Simulation summary

Q: What does hybrid DFT (HSE06) give for GaEuRbTe3 in Cmcm?
A: The computed band gap is 0.51 eV.

Task: estimate the r2SCAN+rVV10 result for CdCN3H6I3 in Cc.
Answer: distance to the next valence band 0.06 eV

Q: What does DFT (r2SCAN) give for CuIrSr2C in P4/mmm?
A: The reflectance (450 nm) is 43 %, the reflectance (550 nm) is 46 %, the reflectance (633 nm) is 49 % and the reflectance (650 nm) is 48 %.

Task: estimate the DFT (r2SCAN) result for Pt4CaSi2 in P42/mnm.
Answer: nearest neighbours (Pt–Si) 2.46 Å and nearest neighbours (Ca–Si) 2.97 Å

Q: What does r2SCAN+U give for manganese tris(metaphosphate) in Cc?
A: The log moment slope with log volume is 0.07 and the hydrostatic bulk modulus is 48.2 GPa.

Task: estimate the DFT (r2SCAN) result for Li3Sc3SnGe2 in P-62m.
Answer: nearest neighbours (Li–Ge) 2.61 Å, nearest neighbours (Li–Sn) 2.65 Å and nearest neighbours (Sc–Ge) 2.87 Å

Task: estimate the r2SCAN+rVV10 result for niobium(IV) sulfide in R-3m.
Answer: wavelength (dip in reflectance) 420 nm and reflectance (dip in reflectance) 16 %

Task: estimate the DFT (r2SCAN) result for Al3InCu4La2 in P-4m2.
Answer: field gradient Vzz (La) 5.82 ×10²¹ V/m², field gradient's asymmetry (La) 0.13, quadrupole coupling size (La) 29.0 MHz, highest NQR line (La) 6.20 MHz, field gradient Vzz (In) -5.08 ×10²¹ V/m² and field gradient's asymmetry (In) 0.00